Simulation summary

Q: What does r²SCAN+rVV10 give for the reaction SiH2Cl2(g) → SiH2Cl* + Cl* (dissociative adsorption) at two neighbouring top atoms (bare Si and bare Si) on Si(111) surface with its remaining dangling bonds terminated by H (1.15 nm² cell)?
A: The length of the new Si-Si bond in the product is 2.35 Å and the length of the new Cl-Si bond in the product is 2.09 Å.